At the DD-r²SCAN level, a Cu-on-Ti substitution in rutile titanium dioxide (No. 136) (net spin 1 μB at charge -2 and 0 μB at charge -3) (remark: depends on the cell's size) shows a mass-weighted displacement ΔQ between the charge states (-2/-3) of 2.08 amu^½ Å and a largest displacement of an atom between the charge states (-2/-3) of 0.17 Å.